Simulation summary

reaction cyclo[CCCCHCHCH]* → CCHCHCHCC* on Si-terminated tetragonal WSi2(112) precovered with 14.5 Si per nm², cell cross-section 1.24 nm^2
functional: rev-vdW-DF2
remark: not checked against measurements; the surface itself rearranges; the layer rearranges into a lower form than its reference; the layer rearranges into a higher form than its reference, and a lower one may exist; the search may have missed a lower arrangement of the layer
reaction energy relative to isolated adsorbed species, without coadsorbate interactions: 1.19 eV

4H-silicon carbide (P6_3mc, no. 186), pair made of scandium at the silicon position and phosphorus at the carbon position, 4H polytype, charge +1, spin 1/2, on the quasi-cubic site of C and the quasi-cubic site of Si, about Cs symmetry, nucleus: Sc with 4 C at 2.07 to 2.37 Å and 1 P at 2.43 Å, part of the defect, 2.14 Å from the atom with the most spin
functional: r²SCAN on HSE06 geometries
spin density integrated over the atom's Voronoi cell: 0.093 electrons